Computed values

## W (Im-3m)
vdW-DF-cx results
density of states within about 0.4 eV of the Fermi energy: 0.473 states/eV per atom

## Li4AgCuBi2 (R3m, rhombohedral), neutral antisite Li on the Ag sublattice, 32-atom cell
DFT-PBE results
density of states within about 0.4 eV of the Fermi energy: 0.094 states/eV per atom

## SrAlGe (P-6m2, hexagonal), neutral Sr monovacancy, 24-atom cell
DFT-r2SCAN results
density of states within about 0.4 eV of the Fermi energy: 0.276 states/eV per atom

## MnNi3Al4 (P4/mmm, tetragonal)
DFT-r2SCAN results
density of states within about 0.4 eV of the Fermi energy: 0.438 states/eV per atom
spin polarisation near the Fermi level: -3.17 %
largest local spin magnetic moment μ_spin: 3.099 μ_B